DFT results

The recoil ejection of GeH2 from the surface of H-terminated Si0.5Ge0.5(100)-(2×1) (one H per dimer atom) after addition of 3.3 HF per nm² (kick along the outward normal to the group GeH2 as a whole, which has 2 Ge-Si bonds to the surface and whose Ge lies 3.16 Å below the highest atom, 1.22 nm² cell at 0 K, one trajectory after a recoil of 6.368 eV) was studied in r²SCAN molecular dynamics, where its surface-normal KE of GeH2 at 13.3 fs equals 5.47 eV, its surface-normal KE of GeH2 at 28.3 fs equals 3.75 eV, its surface-normal KE of GeH2 at 46.3 fs equals 2.03 eV, its surface-normal KE of GeH2 at 74.8 fs equals 0.50 eV, its surface-normal KE of GeH2 at 141.7 fs equals 0.18 eV and its surface-normal KE of GeH2 at 222.34 fs equals 0.14 eV.